Calculated properties

| Crystal | Symmetry | System | Method | Remark | Result |
|---|---|---|---|---|---|
| MgRuSn2 | P42/mnm | - | r²SCAN | - | mass density 7.08 g/cm^3; signed distance to the hull of all other phases (positive above) -11 meV/atom; E_coh per atom 3.85 eV per atom |
| MoPt4 | Immm | - | r²SCAN | - | mass density 19.13 g/cm^3; signed distance to the hull of all other phases (positive above) 35 meV/atom; E_coh per atom 5.91 eV per atom; density of states at the Fermi energy 0.81 per eV per atom |
| Rb6AlSb3 | P2_1/m | - | DD-r2SCANH with spin-orbit coupling | - | offset of the lowest direct gap above the band gap computed with DD-r²SCANH 0.13 eV |
| Li2SiSe3 | Cmc21 | - | r2SCAN+D4, harmonic | - | r2SCAN frequency of the lowest optical mode at Γ (negative values denote imaginary frequencies) 54 cm-1; r2SCAN maximum zone-center phonon frequency without the nonanalytic correction 477 cm-1; r2SCAN frequency of the softest cell-doubling mode (imaginary shown as negative) 35 cm-1; softest unstable phonon frequency calculated with the r2SCAN functional (negative, or 0 if there is none) 0 cm-1; highest phonon frequency calculated with r2SCAN 500 cm-1; ⟨ωph⟩ (r2SCAN) 232 cm-1 |
| ZrNbN | P4/nmm | - | GGA-PBEsol | - | E_f -1.2 eV per atom |
| Ca4RuO6 | R-3c | - | r²SCAN | - | mass density 4.25 g/cm^3; signed distance to the hull of all other phases (positive above) 15 meV/atom; E_coh per atom 5.56 eV per atom |
| Co4GeB | Pnma | - | r2SCAN+DMFT at 600 K with a fixed double counting, paramagnetic, with an assumed rate for phonons | - | ρ_DMFT(600 K) 86 micro-ohm cm |
| CuHgMn2O6 | C2/m | - | HSE06 | - | κ-weighted median phonon MFP (HSE06, BTE, 300 K) 75.2 nm; fraction of the scattering of heat-carrying phonons arising from four-phonon (4ph) processes in an HSE06 Boltzmann transport calculation at 300 K 7.4 % |
| CaAs2 | I4_122 | (310) surface | r²SCAN | perhaps lowered by a distortion | surface energy per unit area 0.3 J/m2 |
| Ca3AlN3 | P21/c | - | Boltzmann equation in the hybrid HSE06 | - | proportion of lattice thermal conductivity due to interband phonon tunnelling at 300 K (Boltzmann transport, HSE06) 22.43 %; ratio of maximum to minimum directional lattice thermal conductivity at 300 K from the Boltzmann transport equation with HSE06 1.11; lattice thermal conductivity along the least conductive direction at 300 K (BTE, HSE06) 3.08 W/m·K; mode-averaged relative phonon linewidth ⟨Γ/ω⟩ (HSE06 + BTE, 300 K) 2.52 %; κl,avg (HSE06, T = 300 K) 3.22 W/m·K |
| wolframite-type ScNbO4 | - | - | HSE06 | - | κL along the highest-κL direction (BTE, HSE06, 300 K) 10.81 W/m·K |
| Pd2InAs | P21/c | - | r²SCAN | - | bulk modulus K 116 GPa |
| Sc2SiSe | Cmcm | - | Boltzmann equation in r2SCAN+rVV10 | without scattering by electrons; metallic, and in good metals electrons carry most of the heat; the lattice part leaves out scattering by electrons, so may be too high | anisotropy factor κ_lat(max)/κ_lat(min) at T = 300 K from the BTE with the r2SCAN meta-GGA 3.21; r2SCAN BTE phonon thermal conductivity κph in the direction of poorest heat conduction at 300 K 6.51 W/m·K; average lattice thermal conductivity at 300 K from the Boltzmann transport equation with r2SCAN 15.74 W/m·K; average κ_lat (r2SCAN+vdW, 300 K, grain size 20 nm) 6.11 W/m·K |
| Ba2CuScO4 | P4/mmm | - | DD-r2SCANH with spin-orbit coupling | - | calculated band-gap energy 4.2 eV |
| telluronevskite (Bi3TeSe2) | - | temperature: 300 | r2SCAN+rVV10 | without scattering by electrons; metallic, and in good metals electrons carry most of the heat; the lattice part leaves out scattering by electrons, so may be too high | κL along the highest-κ direction at 300 K (r2SCAN, BTE) 1.70 W/m·K; average lattice thermal conductivity κL at 300 K without isotope scattering (Boltzmann transport equation, r2SCAN) 1.25 W/m·K |
| BiCu7O12 | Im-3 | - | r2SCAN+U | - | relative weight of four-phonon processes in the scattering of heat-conducting phonons at 300 K (r2SCAN+U Boltzmann transport) 15.0 % |
| La2NiTiO6 | P21/c | - | Meep, on r2SCAN+U with the gap of HSE06 | - | extinction ratio of the wire grid at 248 nm 9.1 dB; transmission of the wire grid at 248 nm 71 % |
| LuSe2 | C2/m | - | r²SCAN | - | mean atomic volume 27 Å^3/atom |
| BaGdSb | I4/mmm | - | Meep, on r2SCAN | - | image contrast of the mask's dense lines 93.7 %; mask's best-focus shift between two pitches 10.4 nm |
| Sr2ZnAl | Amm2 | - | r²SCAN | - | mass density 3.43 g/cm^3; signed distance to the hull of all other phases (positive above) 32 meV/atom; E_coh per atom 2.36 eV per atom; density of states at the Fermi energy 0.73 per eV per atom |
| Fe14O15 | P-1 | - | Boltzmann equation in r2SCAN+U | without scattering by spins | ratio of maximum to minimum directional lattice thermal conductivity at 300 K from the Boltzmann transport equation with r2SCAN+U 1.13; smallest principal value of the lattice thermal conductivity tensor at 300 K from the Boltzmann transport equation with r²SCAN+U 5.37 W/m·K; average lattice thermal conductivity at 300 K (r2SCAN+U) 5.69 W/m·K |
| KCa2LaF8 | I4/mmm | - | r²SCAN | - | mass density 3.77 g/cm^3; signed distance to the hull of all other phases (positive above) 39 meV/atom; E_coh per atom 5.43 eV per atom |
| CaCu3Mn2Ru2O12 | Pn-3 | (110) surface | r²SCAN | - | surface energy per unit area 1.4 J/m2 |
| BaPtSn2 | Cmcm | - | r²SCAN | - | net spin moment 0.0 Bohr magnetons per atom |